At the transition-state theory with Eckart tunneling on ωB97M-V//ωB97X-D3(BJ) level, the gas-phase addition WOF4 + SiH3N(CH3)2 → W(N(CH3)2)(SiH3O)F4 (remark: not checked against measurements; may be far slower at low pressure) shows a log10 of the rate constant in cm³ molecule⁻¹ s⁻¹ (100 °C, high-pressure limit) of -18.9, a log10 of the rate constant in cm³ molecule⁻¹ s⁻¹ (200 °C, high-pressure limit) of -18.3, a log10 of the rate constant in cm³ molecule⁻¹ s⁻¹ (300 °C, high-pressure limit) of -17.9 and a log10 of the rate constant in cm³ molecule⁻¹ s⁻¹ (400 °C, high-pressure limit) of -17.6. At the DFT-PBEsol level, the band of the antisymmetric N-H stretch of weakly hydrogen-bonded NH2 bonded to Ga (one mode per cell) at the reacting site after the step N-H* + HfCl4 → N-HfCl3* + HCl on saturated GaN(10-10) with one Ga–NH2 bond per topmost Ga and one N–H bond per topmost N (1.0 nm² cell) (remark: not checked against measurements; the product may have lower forms) shows an infrared intensity (per cell, field normal to the surface) of 0.0 km/mol. At the HSE06-D3(BJ)//r²SCAN+rVV10 level, the reaction O-TiCl3* + H2O → O-TiCl2(OH)* + HCl (co-reactant's ligand exchange; following O-H* + TiCl4 → O-TiCl3* + HCl; the grafted Ti is bonded to two O of the surface) on hydroxylated monoclinic HfO2(-111) surface bearing 2.3 terminal OH and 2.3 bridging OH per nm² (1.31 nm² cell) (remark: not checked against measurements) shows an adsorption energy before reaction (negative if bound) of -1.42 eV, a reaction energy (from the separated reactants to the separated products) of 0.36 eV and a reaction energy (from the separated reactants to the separated products, at the best site found) of -0.20 eV. According to optB88-vdW//rev-vdW-DF2, the Ir(C2H4)2(acac) adsorbate on Ir(111) in the presence of 7.4 pre-adsorbed O atoms per nm² (1.61 nm² cell, acac: acetylacetonate) (remark: the same calculation in rev-vdW-DF2 missed its lab check on clean surfaces) has an adsorption energy (negative if bound) of -1.67 eV. According to LAK on r²SCAN geometries, a Zn atom (bonded to 4 O; 3.74 Å from the defect) at an O vacancy holding two H (charge 0; as two H on metals; the missing O was bonded to 3 In and 1 Zn; nearest metals Zn at 1.9 Å, In at 2.1 Å, In at 2.2 Å, In at 2.8 Å and In at 3.0 Å) in indium zinc oxide (amorphous, 1 In per 1 Zn) (remark: such values missed their lab check; a learned potential made the glass) has a quadrupole coupling C_Q of ⁶⁷Zn of 28.2 MHz. At the G0W0@ωB97X-D3(BJ)//ωB97X-D3(BJ) level, gaseous SbOF3 (name: trifluorooxoantimony) (remark: not checked against measurements) shows a binding energy of occupied level 2 (counted from the highest, with levels of like energy grouped) of 14.5 eV, a binding energy of occupied level 3 (counted from the highest, with levels of like energy grouped) of 16.4 eV, a binding energy of occupied level 4 (counted from the highest, with levels of like energy grouped) of 16.9 eV, a binding energy of occupied level 5 (counted from the highest, with levels of like energy grouped) of 17.5 eV, a binding energy of occupied level 6 (counted from the highest, with levels of like energy grouped) of 18.2 eV and a binding energy of occupied level 7 (counted from the highest, with levels of like energy grouped) of 21.2 eV. At the r²SCAN molecular dynamics level, the recoil ejection of Rh from the surface of clean (111) surface of rhodium (kick along the outward normal to the Rh atom, which has 9 Rh-Rh bonds to the surface and is outermost, 0.75 nm² cell at 0 K, one trajectory after a recoil of 7.48 eV) shows a rise of the Rh (at 145.73 fs) of 3.55 Å, a rise of the Rh (at 187.73 fs) of 4.03 Å and a rise of the Rh (at 241.73 fs) of 4.54 Å. According to hybrid DFT (HSE06), Tc on Al's site in wurtzite AlN (space group P63mc) (net spin 1 μB at charge +1 and 0 μB at charge 0) (remark: such barriers missed their lab check, and real ones can be far lower) has a classical capture barrier from the configuration-coordinate curves (electron capture at charge +1) of 2.05 eV, a Marcus capture barrier (electron capture at charge +1) of 1.56 eV and a Marcus capture barrier (hole capture at charge 0) of 1.70 eV. At the PBEsol ΔSCF on r²SCAN+rVV10 geometries level, a Cl atom (in Cl3Si; bonded to Si; one of 3 alike) of reacted SiCl4 (split into Cl3Si (on Si) and Cl (on Si)) on bare Si(111), with adatoms and rest atoms (2×2) (coverage 0.65 per nm²) (remark: not checked against measurements; the real surface's full reconstruction is left out; other products may be lower) shows a core-level Cl 2p3/2 binding-energy shift (relative to Cl bonded to Si in gaseous SiCl4) of -2.13 eV. At the DD-PBE0 on HSE06 geometries level, a La–Ta defect pair (La_Zr–Ta_Zr) in baddeleyite (zirconia) (charge +1, spin 1/2, about C1 symmetry, nucleus: Zr with 7 O at 2.03 to 2.27 Å, 2.27 Å from the atom with the most spin) (remark: not checked against measurements; a lower, rearranged state exists) shows a quadrupole coupling eQVzz/h of ⁹¹Zr of -22.8 MHz. According to HSE06 ΔSCF on r²SCAN geometries, vanadium (V, which isn't a vacancy) on Si's site next to interstitial F in 4H-SiC (space group P63mc) (4H polytype, charge +2, on the Si site with 4 C at 1.88 to 1.89 Å, atom: F with 1 C at 1.46 Å and 1 V at 1.88 Å, part of the defect) (remark: such values missed their lab check, which had only other elements) has a core-level F 1s binding-energy shift (relative to F on C's site at charge +1) of -0.04 eV. According to r²SCAN ΔSCF, an O atom (neighbours In at 2.05 Å (which has 5 O), In at 2.13 Å (4 O), In at 2.19 Å (5 O); 3.24 Å from the defect) at an O vacancy (charge 0; the missing O was bonded to 3 In and 1 Zn; nearest metals In at 2.0 Å, In at 2.1 Å, In at 2.5 Å, Zn at 2.8 Å and In at 3.0 Å) in indium zinc oxide (amorphous, 2 In per 1 Zn) (remark: not checked against measurements; a learned potential made the glass; it may ionize in a larger cell) has a core-level O 1s binding-energy shift (relative to its element's mean in the defect-free film) of -0.45 eV. According to RPBE//rev-vdW-DF2, the reaction Si2H6* + Br* → SiH3SiH2* + HBr* on Si-terminated HfSi(210) (axes b < c < a) (remark: not checked against measurements; an adsorbate has partly split) has a reaction energy (each species adsorbed separately) of 1.24 eV. According to DFT (r2SCAN), Ga2O3 (space group R-3c) (corundum-type structure, in shear on (0001) along [-1100], other stresses relaxed) (remark: past the first instability in r2SCAN) has a strain normal to the plane (at 17.5% shear strain) of 1.8 %, a strain normal to the plane (at 21% shear strain) of 2.7 %, a strain normal to the plane (at 22.8% shear strain) of 3.1 % and a strain normal to the plane (at 24.5% shear strain) of 3.6 %. At the ωB97M-V//r²SCAN+rVV10 level, the reaction Y* + TMEDA(g) → Y(TMEDA)* (TMEDA = tetramethylethylenediamine) at a top Y atom (originally bonded to 3 O and 3 F) on fluorinated (111) facet of bixbyite Y2O3 carrying 3.1 F per square nanometre (1.94 nm² cell) (remark: not checked against measurements) shows a reaction energy of the ligand's uptake of -1.21 eV. At the HSE06 ΔSCF on r²SCAN+rVV10 geometries level, an N atom (in C11H25HfN3; bonded to H, 2 C and Hf; donating an H bond to O; N-C 1.47 to 1.48 Å, N-Hf 2.31 Å) of reacted HfCp(NMe2)3 (turned into C11H25HfN3 (with H2 from the slab, on O)) on α-quartz SiO2(0001) with 9.7 geminal silanols per nm² (coverage 0.70 per nm²) (remark: not checked against measurements; other products may be lower) shows a core-level N 1s binding-energy shift (relative to N bonded to 2 C and Hf in gaseous HfCp(NMe2)3, a mean over 3 such atoms) of 2.58 eV. According to ωB97M-V//r²SCAN+rVV10, the etch step *Zn + *OH + HF(g) + NH3(g) → *Zn-F + H2O(g) + NH3(g) (HF turning OH into H2O, with NH3 as the proton's relay, with its F going to Zn) on amorphous InGaZnO4 with an OH coverage of 6.9 nm⁻² (1.16 nm² cell) (remark: not checked against measurements; one patch of a glass that a learned potential made; the surface is metastable, as it has a lower form) has a co-adsorption energy of both molecules before reaction (negative if bound) of -1.39 eV, a reaction energy (from the separated reactants to the separated products) of 0.26 eV and a reaction energy (from the separated reactants to the separated products, at the best site found) of -0.31 eV. At the LAK on r²SCAN geometries level, an O atom (bonded to 3 In and 1 Zn; 3.88 Å from the defect) at interstitial H (charge -1; as a hydroxyl; nearest metals In at 2.6 Å, In at 2.7 Å, In at 2.7 Å, In at 3.0 Å and In at 3.1 Å) in amorphous phase of In-Ga-Zn-O with 4:1:1 cation stoichiometry (remark: such values missed their lab check; a learned potential made the glass; it may ionize in a larger cell; metals trap two of the electrons, and in HSE06 such forms are almost never as stable as charge +1) shows a quadrupole coupling C_Q of ¹⁷O of -2.14 MHz. At the binary-encounter-Bethe (BEB) theory on G0W0 levels//ωB97X-D3(BJ) level, gaseous FeF3 (name: iron trifluoride) (remark: not checked against measurements) shows an electron-impact ionization rate coefficient (Maxwellian electrons, kT = 2 eV) of 2.1e-17 m³/s, an electron-impact ionization rate coefficient (Maxwellian electrons, kT = 3 eV) of 3.4e-16 m³/s, an electron-impact ionization rate coefficient (Maxwellian electrons, kT = 5 eV) of 3.8e-15 m³/s and an electron-impact ionization rate coefficient (Maxwellian electrons, kT = 10 eV) of 2.9e-14 m³/s. At the hybrid DFT (HSE06) level, a •N≡Ga3 dangling bond with an added Cl, near the interface of Si3N4 on polar-face Al0.25Ga0.75N (1.0 Å into the Al0.25Ga0.75N from interface 2, the N face, (000-1), of Al0.25Ga0.75N against Si3N4) (remark: one site in one model; the passivant also bonds to other atoms; this method missed its lab check) shows an isotropic N-14 hyperfine coupling of the atom with the most spin (charge state +1) of 30.7 MHz. At the r²SCAN+rVV10 level, Na-doped polar orthorhombic Hf0.5Zr0.5O2 (Pca2₁) with Na on 6.25% of cation sites and charge-compensating vacancies on 4.69% of O sites (stress-free, one quasi-random Hf15Zr15Na2O61 cell) shows a mean Bader charge of Na of 0.88 e, a mean Bader charge of Hf of 2.72 e, a mean Bader charge of Zr of 2.68 e and a mean Bader charge of O of -1.36 e. According to RPBE//rev-vdW-DF2, the reaction TaI5(g) → TaI5(s) (remark: this method missed its lab check, putting depositions too far uphill) has an electronic reaction energy of 0.67 eV, a reaction free energy with each gas at 1 bar (200 °C) of 1.62 eV, a reaction free energy with each gas at 1 bar (300 °C) of 1.80 eV and a reaction free energy with each gas at 1 bar (400 °C) of 1.98 eV. At the r²SCAN+rVV10 level, one Ne atom in amorphous GeSe2 network (at one cell's lowest site, centred 3.45 Å from the nearest atom of the undisturbed glass, closest contact Ne to Se 3.50 Å) (remark: not checked against measurements; a learned potential made the glass) shows a solution energy (from the free gas, negative if bound) of -0.12 eV and a zero-point correction to the solution energy of 0.01 eV. At the level of a mean-field microkinetic model on rev-vdW-DF2 (worse than guessing on published processes), thermal ALD of Mo on Mo(110) from MoCp2Cl2, then O2, then H2 (doses: 10 Pa for 2 s then 100 Pa for 10 s then 100 Pa for 10 s, with 5 s purges) (remark: this model missed its lab check; the precursor already loosens a ligand as it lands; the model has no sink for the precursor's carbon, so any that stays limits growth; saturation is unsure, as dense layers rebuild the surface; no growth of Mo, with solid C favoured; that may be false, as this functional puts deposition too far uphill) shows a net Mo growth per cycle (100 °C) of 0.00 atoms/nm².